Simulation summary

We ran PET-MAD-S 1.6 (machine-learned potential) on orthorhombic Co1 Nb15 (Cmmm, no. 65) (+1.6% axial strain in the [010] direction) and found that its atomic volume is 18 A^3/atom.